crystal	space group	system	method	remark	result
strontium selenate (SrSeO₄)	I4₁/a, tetragonal	(0 0 1) surface plane, 6.1 Å film	DFT-LDA	doubtful: it includes the strain energy of another functional's geometry	γ_surf 0.7 J m-2
Be4Sn4P6BiSb	P1	-	DFT-LDA	doubtful: it includes the strain energy of another functional's geometry	Be₂Sn₂P₃Sb–Be₂Sn₂P₃Bi mixing energy (C2 endmembers as reference) 0.433 meV atom⁻¹
(112̄0) MgScPd₄Sn₂ surface	R3̄m, rhombohedral	11.4 Å film	r2SCAN+SOC	doubtful: it includes the strain energy of another functional's geometry	γ_surf 1.1 J m-2
ZrNiZn₃	P2₁/m, monoclinic	-	GGA-PBEsol	-	ΔH_f -0.3 eV per atom